DFT results

Within MS0, a neutral As vacancy in InAlAsSb (P-4m2) (32-atom cell, from the pure elements) (remark: doubtful: it includes the strain energy of another functional's geometry) is found to have a formation energy of 3.13 eV.
Within SCAN+rVV10, a neutral vanadium vacancy (site 1 of 2) in MoWV2Te8 (P3m1) (48-atom simulation cell, with respect to the elemental phases) (remark: doubtful: it includes the strain energy of another functional's geometry) is found to have a formation energy of 2.70 eV.
A neutral Rh vacancy (site 2 of 2) in Rh3Pt (I4/mmm) (32-atom cell, Pt-rich) was studied in HSE06 (remark: doubtful: it includes the strain energy of another functional's geometry), where its formation energy equals 1.47 eV.
Within r2SCAN+SOC, a neutral titanium antisite on the tantalum site (site 1 of 2) in TaTiC (R3m) (24-atom simulation cell, with respect to the elemental phases) (remark: doubtful: it includes the strain energy of another functional's geometry) is found to have a formation energy of -0.32 eV.
Within r2SCAN+D3(BJ), a neutral selenium vacancy in CdBa2Se2F2 (P-4m2) (28-atom simulation cell, with respect to the elemental phases) is found to have a formation energy of 3.45 eV.
A neutral aluminum vacancy (site 1 of 4) in Al4In3P2As5 (Cm) (42-atom simulation cell, with respect to the elemental phases) was studied in r2SCAN+D4 (remark: doubtful: it includes the strain energy of another functional's geometry), where its formation energy equals 4.81 eV.
Within PBEsol, a neutral indium antisite on the arsenic site (next to 4 Ga and 2 In) in Ga3In4As2Sb5 (P1) (28-atom simulation cell, with respect to the elemental phases) is found to have a formation energy of 0.14 eV.
A neutral titanium vacancy (6-fold site) in Pt3Ti5 (P-4m2) (platinum-rich, 32 atoms/cell) was studied in PBEsol, where its formation energy equals 1.74 eV.
Within PBEsol, a neutral K vacancy (14-fold site) in K4OBr2 (I4/mmm) (35-atom cell, from the pure elements) is found to have a formation energy of 1.99 eV.
A neutral phosphorus antisite on the antimony site in Sc2Ca2Sb2P (I4/mmm) (35-atom simulation cell, with respect to the elemental phases) was studied in LDA (remark: doubtful: it includes the strain energy of another functional's geometry), where its formation energy equals 0.39 eV.
Within BEEF-vdW, a neutral germanium antisite on the indium site (5-fold site) in In3GeO6 (Cmc2_1) (40-atom simulation cell, with respect to the elemental phases) (remark: doubtful: it includes the strain energy of another functional's geometry) is found to have a formation energy of 0.31 eV.
Within r²SCAN, a neutral arsenic vacancy (site 3 of 4) in Al2In5As7 (I-4m2) (28-atom simulation cell, with respect to the elemental phases) is found to have a formation energy of 3.26 eV.
A neutral sulfur antisite on the boron site in CuBSSe (I2_12_12_1) (32-atom simulation cell, with respect to the elemental phases) was studied in LDA (remark: doubtful: it includes the strain energy of another functional's geometry), where its formation energy equals 2.44 eV.
Within HSE06, a neutral zirconium antisite on the zinc site in ZnZrSc2 (P4/mmm) (32-atom simulation cell, with respect to the elemental phases) (remark: doubtful: it includes the strain energy of another functional's geometry) is found to have a formation energy of 2.68 eV.
A neutral N vacancy (site 1 of 3) in In3Al2N5 (R-3m) (70-atom cell, from the pure elements) was studied in PBEsol, where its formation energy equals 2.46 eV.
Within PET-OMat-S (machine-learned potential), a neutral cobalt vacancy in CuCoLa2C (P4/mmm) (30-atom simulation cell, with respect to the elemental phases) is found to have a formation energy of 2.90 eV.